## Tl3MoF6 (R-3m)
r2SCAN+U results
m_e* in the ab plane: 0.38 m₀
effective mass of electrons along the crystallographic c axis: 0.57 m₀

## C12H9Ag3As2N2O12 (P-1)
r2SCAN+rVV10 results
elastic stiffness C45: 3.0 GPa
elastic stiffness C46: 1.5 GPa
elastic stiffness C56: -0.4 GPa

## Pt12AuIn3 (P4/mmm)
r²SCAN results
total DOS at the Fermi energy calculated with SOC: 0.81 per eV per atom

## Fr2RbLuF6 (Fm-3m)
HSE results
calculated smallest valence-to-conduction band separation at the same k-point: 7.79 eV
calculated electronic band gap E_g with SOC included: 7.56 eV
calculated minimum direct band gap with spin-orbit coupling: 7.61 eV